1. MgY2Sn9 in P4/mmm, neutral O interstitial, 24-atom cell: hybrid DFT (HSE06) density of states within about 0.4 eV of the Fermi level 0.393 states/eV per atom
2. ZrGeSSe3 in Cmc21, 2D sheet, layer count 2: SG4 ionization potential 4.9 eV
3. Cs2VF2Br4 in I4/mmm: hybrid DFT (HSE06) computed band gap 2.6 eV
4. Ga3AlN2Sb2 in P1, neutral Ga vacancy (site 1 of 6), 32-atom cell, from the pure elements: DFT (LDA) (remark: doubtful: it includes the strain energy of another functional's geometry) formation energy 1.2 eV